compound & space group & theory & color coordinate L* & a* & colour coordinate b* & CIELAB chroma C* \\
\hline
BaCaZn & P4/nmm & r2SCAN+rVV10 & 85 & -2 & 13 & 13 \\
CoRuIr & Imm2 & r2SCAN & 88 & 0.00 & 0.00 & 0.00 \\
Fe₄ScY & No. 216 & r2SCAN & 81 & 1 & 7 & 7 \\
Zr5Pb3 & P63/mcm & r2SCAN & 77 & -2 & 8 & 8 \\
Sn₂Ni₂Sb & No. 11 & r2SCAN & 83 & 2 & 4 & 5 \\
Cu₂Ir₇Y₂La & No. 166 & r2SCAN & 83 & 2 & 5 & 6 \\
AlRhLu & No. 62 & r2SCAN & 77 & 4 & -4 & 6 \\
Mg3Pt12In & P4/mmm & r2SCAN & 86 & -3 & 1 & 4 \\